Calculated properties

| crystal | system | functional | remark | result |
|---|---|---|---|---|
| supported Bi_6 cluster on bare RuO2(110) | lowest in energy among the heaped or upright isomers | PBEsol | the slab's magnetism may be an artefact | shortest Bi-Bi distance within the cluster 2.98 Å; shortest distance to a surface O atom 2.15 Å; net Bader charge on the cluster 2.51 e; net Hirshfeld spin moment on the cluster 0.0 μB; adhesion energy against the free cluster frozen in this shape (positive if bound) 7.50 eV |
| cluster of 4 bismuth atoms on a bare (10-10)-oriented wurtzite ZnO substrate | most stable flat-lying geometry | r2SCAN+rVV10 | - | shortest Bi-Bi distance within the cluster 3.04 Å; shortest distance to a surface O atom 2.17 Å; net Bader charge on the cluster 0.86 e; net Hirshfeld spin moment on the cluster 0.0 μB; adhesion energy against the free cluster frozen in this shape (positive if bound) 4.49 eV |
| Bi_2 on Ru(0001) with 1 ML of H in fcc hollows | lowest in energy among the heaped or upright isomers | r2SCAN+rVV10 | - | shortest Bi-Bi distance within the cluster 2.85 Å; shortest distance to a surface Ru atom 2.73 Å; net Bader charge on the cluster 0.33 e; net Hirshfeld spin moment on the cluster 1.5 μB; adhesion energy against the free cluster frozen in this shape (positive if bound) 1.26 eV |